DFT results

[r²SCAN+rVV10] β-Si3N4(0001) terminated with 6.0 NH2/nm² and 6.0 NH/nm², etch step (*N)2(*NH)Si(NH2) + HI(g) → (*N)2(*NH)SiI + NH3(g) (HI replacing NH2), 1.50 nm² cell (remark: the saddle covers only a later part of the step; the saddle may be that of another motion): Si-I distance at the transition state (a bond that the reaction forms) = 3.60 Å, N-H distance at the transition state (a bond that the reaction forms) = 1.01 Å, I-H distance at the transition state (a bond that the reaction breaks) = 2.82 Å, Si-N distance at the transition state (a bond that the reaction breaks) = 3.06 Å, lower bound on the transition state's imaginary frequency = 117 cm-1
[r²SCAN on HSE06 geometries] quartz (SiO2) [#154], fluorine-on-oxygen substitution adjacent to hydrogen in an interstitial position, charge +1, spin 1/2, about C1 symmetry, nucleus: O with 2 Si at 1.61 to 1.62 Å, 2.32 Å from the atom with the most spin (remark: this charge is never the stable one): quadrupole coupling eQVzz/h of ¹⁷O = -5.09 MHz, net spin on the atom (in its Voronoi cell) = 0.025 electrons
[PBE0-D3(BJ)//ωB97X-D3(BJ)] gaseous TaF5(OMe2), name: (dimethyl ether)pentafluorotantalum (remark: not checked against measurements): vertical ionization energy = 11.73 eV, adiabatic ionization energy (the cation is in loosely held pieces) = 10.26 eV, adiabatic electron affinity = 0.36 eV, anion vertical detachment energy = 1.26 eV
[r²SCAN on HSE06 geometries] zircon-type HfSiO4, nitrogen-on-oxygen substitution, charge 0, spin 1/2, about Cs symmetry, nucleus: O with 1 Si at 1.63 Å and 2 Hf at 2.11 to 2.28 Å, 2.82 Å from the atom with the most spin, mean of 2 alike (remark: the sign means little, as η is near 1): quadrupole coupling eQVzz/h of ¹⁷O = 2.52 MHz
[r²SCAN+rVV10] tetragonal (P42/nmc) phase of Hf0.5Zr0.5O2 doped with Sc on 12.5% of cation sites, with 3.12% of the O sites vacant for charge compensation, stress-free, one quasi-random Hf14Zr14Sc4O62 cell: density = 7.811 g/cm³, effective polar phonon frequency = 217 cm-1
[PBEsol on rescaled r²SCAN geometries] PtSi [Pnma], free-standing 1.19 nm thick (001) film, 16 atomic layers, both faces Si-terminated and cut 0.66 Å above the next Pt layer, 300 K, current along [010] (remark: not checked against measurements): ballistic conductance per width = 7.23 G₀/nm, ballistic conductance per cross-sectional area = 0.472 ×10¹⁵ S/m², ratio to the bulk's ballistic conductance per area = 1.09, ratio to the bulk's conductivity (at the same constant relaxation time) = 0.978
[HSE06] threefold-coordinated Si atom with one dangling bond and three C neighbours, near the interface between SiO2 and 4H-SiC(11-20), 0.8 Å into the 4H-SiC from interface 2, total charge 0, reaction: Si• + H2 → Si-H + H (remark: one path at one site in one model; the H2 is bound to the site; this method missed its lab check): energy of the initial state relative to the neutral dangling bond alone and H2 in the gas = 1.17 eV, energy of the transition state relative to the neutral dangling bond alone and H2 in the gas = 1.27 eV, energy of the final state relative to the neutral dangling bond alone and H2 in the gas = 1.21 eV, reaction energy from separated reactants to separated products = 0.87 eV
[LDA] Ba-doped SrTiO3 perovskite (1 Ba replacing Sr per 4 f.u.), (001) film at +3% biaxial strain, space group Pm, pseudocubic axes a ≤ b, single domain at 0 K and fixed strain (remark: the same calculation in r2SCAN+rVV10 missed its lab check; for one orientation of the dopants; the cell is polar, so this may be a frozen ferroelectric's response; omits the quantum motion that keeps real SrTiO3 non-polar): lowest principal static permittivity = 31.2, middle principal static permittivity = 61.1, highest principal static permittivity = 63.0